| Compound | Space group | Case | measured | Theory | Remark | Result |
|---|---|---|---|---|---|---|
| Ca12Fe4Al4Zr7GeSi4O48 | P1 | - | - | r²SCAN+U | - | ΔEf -3.3 eV atom⁻¹ |
| Mg4Te3S | Pmn2_1 | (120) surface | - | r²SCAN+rVV10 | - | surface energy γ 0.5 J m-2 |
| Ca3AsP2 | P-62m | - | - | r²SCAN | - | calculated energy gap 0.5 eV |
| BaLaCuS3 | Pnma | - | - | r²SCAN+rVV10 | - | ΔEf -2.0 eV atom⁻¹ |
| Cd2TiO4 | Fd-3m | - | - | DD-RSH-CAM with spin-orbit coupling | - | calculated energy gap 4.9 eV |
| Hg7CdZn24S32 | Cm | - | - | r²SCANh | - | ΔEf -0.8 eV atom⁻¹ |
| Hf2Be2In | P4/mbm | (310) surface | - | r²SCAN | - | surface energy γ 2.2 J m-2 |
| Sn3S4 | C2/m | (10-1) surface | - | r²SCAN+rVV10 | - | surface energy γ 0.3 J m-2 |
| AgCuHgSnSe4 | I-4 | - | - | HSE | - | calculated energy gap 0.4 eV |
| FeVTe3 | P2_1/m | - | - | r²SCAN+rVV10 | - | mean atomic volume 26 A^3/atom |
| tungsten telluride (WTe2) | Pmn2_1 | - | - | r²SCAN+rVV10 | - | net magnetic moment μ 0.0 μB/atom |
| Ca2Pd10H | Cmm2 | - | - | r²SCAN | - | ρ 8.68 g cm⁻³; decomposition energy ΔEd (compound minus competing phases) 35 meV atom⁻¹; cohesive energy per atom 4.01 eV atom⁻¹; electronic DOS g(EF) 0.88 per eV per atom |
| cesium aluminate (CsAlO2) | Fd-3m | - | - | r²SCAN+rVV10 | - | energy of the next band above the CBM at the same k-point, relative to the CBM 1.16 eV; smallest energy separation to the next band among states near the valence band maximum 0.00 eV; smallest principal effective mass of holes 1.95 m0; mh* along the heaviest direction 1.95 m0; energy separation between the VBM and the opposite-spin valence band edge 0.00 eV; energy separation to the next band at the valence band maximum 0.79 eV |
| TaNiAl | Amm2 | - | - | r²SCAN | - | ρ 10.61 g cm⁻³; decomposition energy ΔEd (compound minus competing phases) 34 meV atom⁻¹; cohesive energy per atom 5.86 eV atom⁻¹; electronic DOS g(EF) 0.77 per eV per atom |
| C49-titanium disilicide | - | (111) surface | - | r²SCAN+rVV10 | - | surface energy γ 1.9 J m-2 |
| CuNiS2 | R3m | - | - | r²SCAN+rVV10 | - | largest local moment 0.99 μB; μ0M 0.20 T; absolute spin polarisation at the Fermi level 76 %; ferromagnetic stabilization energy relative to the lowest competing magnetic order 38 meV per magnetic atom |
| TaReSi | Pnma | - | - | r²SCAN | - | ΔEf -0.5 eV atom⁻¹ |
| CaMg3Al8 | P3m1 | - | - | r²SCAN | - | ρ 2.40 g cm⁻³; decomposition energy ΔEd (compound minus competing phases) 6 meV atom⁻¹; cohesive energy per atom 3.10 eV atom⁻¹; electronic DOS g(EF) 0.38 per eV per atom |
| Hf2Ni6Pt | C2/m | - | - | r²SCAN | - | net magnetic moment μ 0.0 μB/atom |
| Al48Ge11O94(CO2) | C2/m | - | - | HSE | - | calculated band gap in the presence of spin-orbit coupling 5.53 eV |
| ilmenite-type magnesium metastannate | - | - | MgSnO3 (phase not stated): optical gap = 3.38 eV (film, direct allowed, spray-deposited from 1:1 Mg:Sn solution, annealed at 500 C, Tauc plot) | DD-RSH-CAM with spin-orbit coupling | - | calculated energy gap 6.0 eV |
| Ba4Nb2O9 | P6_3/m | - | - | G0W0 with spin-orbit coupling | - | calculated energy gap 5.7 eV |
| Ac2HgZn | Fm-3m | - | - | r²SCAN | the magnetic order is undecided | largest local moment 0.04 μB; μ0M 0.02 T; absolute spin polarisation at the Fermi level 12 %; ferromagnetic stabilization energy relative to the lowest competing magnetic order 0.0 meV per magnetic atom |
| Sc4Nb4(PO4)8(SO4)3(SeO4) | P1 | - | - | r²SCANh | - | calculated direct band gap 3.95 eV; calculated band gap in the presence of spin-orbit coupling 3.94 eV; ρ 2.93 g cm⁻³; decomposition energy ΔEd (compound minus competing phases) 31 meV atom⁻¹ |
| Hg7Cd24RhTe32 | P-43m | - | - | r²SCAN+rVV10 | - | ΔEf -0.4 eV atom⁻¹ |
| Y4MgGa12 | Im-3m | - | - | r²SCAN | - | net magnetic moment μ 0.0 μB/atom |
| Mg12Cd4Te15S | R3m | (11-20) surface | - | r²SCAN | - | surface energy γ 0.6 J m-2 |
| Hg4Cd6SnSe12 | P-42m | - | - | r²SCAN+rVV10 | - | ΔEf -0.5 eV atom⁻¹ |
| RbAg2CuTe2 | C2/m | (111) surface | - | r²SCAN+rVV10 | - | surface energy γ 0.4 J m-2 |
| Mg8Ga15AlSi8As32 | I-4 | (102) surface | - | r²SCAN | - | surface energy γ 0.7 J m-2 |
| HfNi2Ir | P4/mmm | neutral Ni vacancy, Ni-rich | - | r²SCAN | - | energy of formation 1.9 eV |
| La5BiAs4 | R-3m | - | - | r²SCAN+rVV10 | - | ρ 6.51 g cm⁻³; decomposition energy ΔEd (compound minus competing phases) 14 meV atom⁻¹; cohesive energy per atom 5.31 eV atom⁻¹; electronic DOS g(EF) 0.12 per eV per atom |